## BaAg₅In₂ (Immm, #71)
r²SCAN results
σ_abs/V for a small spherical nanoparticle in water at λ = 400–700 nm: 30 μm²/μm³
σ_abs/V for a small spherical nanoparticle in water at λ = 700–1350 nm: 3.8 μm²/μm³

## IrSnP (P2₁/c, #14)
r²SCAN results
σ_abs/V for a small spherical nanoparticle in water at λ = 400–700 nm: 11 μm²/μm³
σ_abs/V for a small spherical nanoparticle in water at λ = 700–1350 nm: 7.5 μm²/μm³

## ScHfIr (Pnma, #62)
r²SCAN results
σ_abs/V for a small spherical nanoparticle in water at λ = 400–700 nm: 13 μm²/μm³
σ_abs/V for a small spherical nanoparticle in water at λ = 700–1350 nm: 6.2 μm²/μm³

## Ba2AlBi2 (Ibam)
r2SCAN+rVV10 results
σ_abs/V for a small spherical nanoparticle in water at λ = 400–700 nm: 11 μm²/μm³
σ_abs/V for a small spherical nanoparticle in water at λ = 700–1350 nm: 5.4 μm²/μm³

## ZrMoB₃ (Cmcm, #63)
r²SCAN results
σ_abs/V for a small spherical nanoparticle in water at λ = 400–700 nm: 13 μm²/μm³
σ_abs/V for a small spherical nanoparticle in water at λ = 700–1350 nm: 4.5 μm²/μm³

## dinickel boride (I4/mcm, #140)
r²SCAN results
σ_abs/V for a small spherical nanoparticle in water at λ = 400–700 nm: 15 μm²/μm³
σ_abs/V for a small spherical nanoparticle in water at λ = 700–1350 nm: 5.9 μm²/μm³

## V₃B₃C (Cmcm, #63)
r²SCAN results
σ_abs/V for a small spherical nanoparticle in water at λ = 400–700 nm: 14 μm²/μm³
σ_abs/V for a small spherical nanoparticle in water at λ = 700–1350 nm: 4.3 μm²/μm³

## NiSbTe (P2₁/c, #14)
r²SCAN results
σ_abs/V for a small spherical nanoparticle in water at λ = 400–700 nm: 13 μm²/μm³
σ_abs/V for a small spherical nanoparticle in water at λ = 700–1350 nm: 5.2 μm²/μm³

## titanium monosulphide (P6̄m2, #187)
r²SCAN results
σ_abs/V for a small spherical nanoparticle in water at λ = 400–700 nm: 15 μm²/μm³
σ_abs/V for a small spherical nanoparticle in water at λ = 700–1350 nm: 3.9 μm²/μm³

## Ta₇Nb₉ (Pm3̄m, #221)
r²SCAN results
σ_abs/V for a small spherical nanoparticle in water at λ = 400–700 nm: 15 μm²/μm³
σ_abs/V for a small spherical nanoparticle in water at λ = 700–1350 nm: 4.3 μm²/μm³

## Ni₃IrSb₈ (P2/m, #10)
r²SCAN results
σ_abs/V for a small spherical nanoparticle in water at λ = 400–700 nm: 9.7 μm²/μm³
σ_abs/V for a small spherical nanoparticle in water at λ = 700–1350 nm: 4.1 μm²/μm³

## Ta₆Ga₅ (P6₃/mmc, #194)
r²SCAN results
σ_abs/V for a small spherical nanoparticle in water at λ = 400–700 nm: 12 μm²/μm³
σ_abs/V for a small spherical nanoparticle in water at λ = 700–1350 nm: 4.4 μm²/μm³

## Y₂MnGaC (P4/mmm, #123)
r²SCAN results
σ_abs/V for a small spherical nanoparticle in water at λ = 400–700 nm: 16 μm²/μm³
σ_abs/V for a small spherical nanoparticle in water at λ = 700–1350 nm: 5.7 μm²/μm³

## MgRhCu₂ (P4/mmm, #123)
r²SCAN results
σ_abs/V for a small spherical nanoparticle in water at λ = 400–700 nm: 18 μm²/μm³
σ_abs/V for a small spherical nanoparticle in water at λ = 700–1350 nm: 6.0 μm²/μm³

## MgPd₃Au (C2/c, #15)
r²SCAN results
σ_abs/V for a small spherical nanoparticle in water at λ = 400–700 nm: 19 μm²/μm³
σ_abs/V for a small spherical nanoparticle in water at λ = 700–1350 nm: 5.2 μm²/μm³

## Sc₂Pd₉Cu (P4/mmm, #123)
r²SCAN results
σ_abs/V for a small spherical nanoparticle in water at λ = 400–700 nm: 12 μm²/μm³
σ_abs/V for a small spherical nanoparticle in water at λ = 700–1350 nm: 6.5 μm²/μm³